Q: What does HSE06 give for the Ta–Ga complex (Ta_Zr–Ga_Zr) in m-O₂Zr (charge +1, spin 1/2, about C1 symmetry, nucleus: Zr with 7 O at 2.04 to 2.27 Å, 2.27 Å from the atom with the most spin) (remark: a lower, rearranged state exists; the isotropic part is numerically unsure by about 3 MHz; the isotropic part lacks core polarization)?
A: The smallest-magnitude principal value of the ⁹¹Zr hyperfine tensor is 8.55 MHz, the intermediate-magnitude principal value of the ⁹¹Zr hyperfine tensor is 9.25 MHz and the zirconium-91 principal hyperfine coupling (largest in magnitude) is 10.8 MHz.